Computed values

Q: What does DFT-PBE give for monoclinic Te8Se (100) (C2) (slab thickness = 3.7 Å) (remark: doubtful: it includes the strain energy of another functional's geometry)?
A: The γ_surf is 0.06 J/m2.

Experimentally, bulk BaO (NaCl type, Fm-3m) has a smallest direct gap of 3.98 eV (single crystal, 2 K, direct gap at X point).
Task: estimate the DFT-PBE result for B1 BaO (110) (slab thickness = 9.9 Å).
Answer: computed lowest direct band-gap energy E_dir 1.352 eV

Task: estimate the DFT (LDA) result for a two-dimensional crystal of monoclinic Hf3SSe3Te2 (Cm) (2L).
Answer: computed band gap Eg 0.00 eV

Q: What does DFT-PBE give for orthorhombic PdNiGe (100) (Pmn21) (slab thickness = 7.8 Å) (remark: doubtful: it includes the strain energy of another functional's geometry)?
A: The γ_surf is 1.15 J/m2.

Q: What does DFT-PBEsol give for a (001)-oriented film of CrB (roughly 9 Å in thickness, outermost Cr sites occupied by Nb)?
A: The density of states within about 0.2 eV of the Fermi energy is 0.688 states/eV per atom.

Task: estimate the DFT-PBE result for a (110)-oriented film of AuCu (roughly 10 Å in thickness, outermost Au sites occupied by Zn) (remark: doubtful).
Answer: density of states within about 0.2 eV of the Fermi energy 0.389 states/eV per atom

Q: What does DFT (LDA) give for a bromine atom occupying a chlorine lattice site (4-fold site) in hexagonal Rb3Cr2Cl9 (P63/mmc) (1 in every 18 substituted)?
A: The total spin moment ms of the cell is 12 Bohr magnetons and the maximum local spin moment is 3.018 Bohr magnetons.

Task: estimate the DFT-PBEsol result for cubic PdSb2 (111) (Pa-3) (slab thickness = 7.5 Å).
Answer: workfunction 4.25 eV

Task: estimate the DFT-r2SCAN result for ZrP2S6 (P42/m).
Answer: mean high-frequency relative permittivity 5.653 and orientationally averaged refractive index in the long-wavelength limit 2.378

Q: What does DFT-r2SCAN give for a (010)-oriented film of WZrSi2 (thickness ≈ 10 Å, indices referred to the ordered cell, Hf substituted for the outermost Zr)?
A: The density of states within about 0.2 eV of the Fermi energy is 0.621 states/eV per atom.

Task: estimate the DFT (LDA) result for Fe2Co4Ni (C2/m).
Answer: net spin moment 1.77 μ_B/atom

Q: What does DFT-PBEsol give for tetragonal RuNiGe2 (110) (P4/mmm) (slab thickness = 8.6 Å)?
A: The computed band gap Eg is 0.00 eV.

Task: estimate the PBEsol+D3(BJ) result for a two-dimensional crystal of orthorhombic BiSbS2I2 (Pmc21) (1L nanosheet).
Answer: formation energy -0.57 eV per atom

Q: What does DFT-PBEsol give for orthorhombic InGa2As3 (Imm2)?
A: The a-axis lattice constant is 4.106 Å, the cell parameter along the b axis is 12.33 Å and the c lattice constant is 5.829 Å.

Task: estimate the DFT-PBE result for a (111)-oriented film of CdF2 (roughly 10 Å in thickness, outermost F sites occupied by Cl).
Answer: mean nearest-neighbor separation 2.431 Å, vertical distance between the top and bottom atoms 9.206 Å and distance from a substituted site to the nearest host atom in the film 2.645 Å

Q: What does DFT-PBE give for beta-Ga2O3 (100) (slab thickness = 17.9 Å) (remark: doubtful: it includes the strain energy of another functional's geometry)?
A: The γ_surf is 0.40 J/m2.